Calculated properties

SnZnTe2 (#160), atomically thin sheet, 1-layer slab
functional: DFT (LDA)
remark: doubtful
conduction band minimum below the vacuum level: 4.9 eV

Ti2ZrS6 (P-3m1), Bi substituting for Zr, 1 in 4
functional: PBE+D3(BJ)
unit-cell parameter a: 3.496 Å
average of the 6 shortest interatomic distances from the doping site: 2.656 Å
relative change in volume per atom: 1.695 %

GaAlAs2 (#156), (11-20)-oriented surface, d_slab = 16.0 Å
functional: DFT (LDA)
E_vac − E_VBM: 5.3 eV

KSn2AsBr2 (P-6m2)
functional: PET-OMAD-S (machine-learned potential)
wavenumber of the lowest-lying optical phonon at the Brillouin zone centre (negative if imaginary): 42.72 1/cm

GaN, (10-10)-oriented film, around 14 angstroms thick, outermost gallium swapped out for boron
functional: HSE06@PBE
calculated smallest direct gap: 3.195 eV

WC-type TaC, (11-20)-oriented surface, d_slab = 10.6 Å
functional: DFT (PBEsol)
surface energy: 2.9 J m⁻²
expt.: TaC (phase not stated): mean surface energy = 1.29 J/m² (1373 K)

YSc4N5 (#12), (100)-oriented surface, d_slab = 4.7 Å
functional: PET-OMat-S+D3(BJ) (machine-learned potential)
surface energy: 3.5 J m⁻²

CoCuAl4 (#123)
functional: DFT (PBEsol)
unit-cell parameter a: 3.994 Å
lattice constant c: 5.736 Å
calculated density: 4.181 g/cm³
average nearest-neighbor distance: 2.433 Å
mean Co–neighbor distance (8 nearest neighbors): 2.419 Å